{"formula": "orthorhombic zinc silicon nitride", "sg": "No. 33", "case": "point defect C_N", "xc": "the study of a defect (r2SCAN+rVV10, against HSE06's band edges)", "defect formation enthalpy at mid-gap E_F under the growth conditions most favourable to the defect [eV]": 1.95}
{"formula": "Ba4Pb2Ga3Ta3O18", "sg": "No. 44", "case": "point defect K_Ba", "xc": "the study of a defect (r2SCAN, against HSE06's band edges, with one trapped carrier's self-interaction removed)", "defect formation enthalpy at mid-gap E_F under the growth conditions most favourable to the defect [eV]": -0.44}
{"formula": "orthorhombic perovskite strontium tin oxide", "sg": "No. 62", "case": "point defect Va_O", "xc": "the study of a defect (r2SCAN, against HSE06's band edges)", "defect formation enthalpy at mid-gap E_F under the growth conditions most favourable to the defect [eV]": -0.19}
{"formula": "CdBe4Te5", "sg": "No. 5", "case": "point defect H_i", "xc": "the study of a defect (r2SCAN+rVV10, against HSE06's band edges)", "defect formation enthalpy at mid-gap E_F under the growth conditions most favourable to the defect [eV]": 1.51}
{"formula": "AgBeGaTe3", "sg": "Cc", "case": "interstitial H", "xc": "the study of a defect (r2SCAN+rVV10, against HSE06's band edges)", "defect formation enthalpy at mid-gap E_F under the growth conditions most favourable to the defect [eV]": 1.34}
{"formula": "SrAl2Te4", "sg": "No. 97", "case": "point defect H_i", "xc": "the study of a defect (r2SCAN, against HSE06's band edges)", "defect formation enthalpy at mid-gap E_F under the growth conditions most favourable to the defect [eV]": 1.89}
{"formula": "ZnBeTe2", "sg": "No. 33", "case": "point defect H_i", "xc": "the study of a defect (r2SCAN, against HSE06's band edges)", "defect formation enthalpy at mid-gap E_F under the growth conditions most favourable to the defect [eV]": 1.67}
{"formula": "T2-MgAl2C2", "case": "point defect Be_Al", "xc": "the study of a defect (r2SCAN+rVV10, against HSE06's band edges)", "defect formation enthalpy at mid-gap E_F under the growth conditions most favourable to the defect [eV]": 0.46}
{"formula": "indium(II) oxide", "sg": "No. 139", "case": "point defect Cd_In", "xc": "the study of a defect (r2SCAN, against HSE06's band edges, with one trapped carrier's self-interaction removed)", "defect formation enthalpy at mid-gap E_F under the growth conditions most favourable to the defect [eV]": 1.62}
{"formula": "CsInSe2", "sg": "No. 15", "case": "point defect As_Se", "xc": "the study of a defect (r2SCAN+rVV10, against HSE06's band edges)", "defect formation enthalpy at mid-gap E_F under the growth conditions most favourable to the defect [eV]": 0.97}
{"formula": "MgGa2SiAs4", "sg": "No. 121", "case": "point defect H_i", "xc": "the study of a defect (r2SCAN, against HSE06's band edges)", "defect formation enthalpy at mid-gap E_F under the growth conditions most favourable to the defect [eV]": 1.81}
{"formula": "Mg9W12(OH)2S24Br16", "sg": "No. 143", "case": "point defect P_S", "xc": "the study of a defect (r2SCAN+rVV10, against HSE06's band edges)", "defect formation enthalpy at mid-gap E_F under the growth conditions most favourable to the defect [eV]": 2.75, "photon energy at the acceptor emission maximum [eV]": 1.64}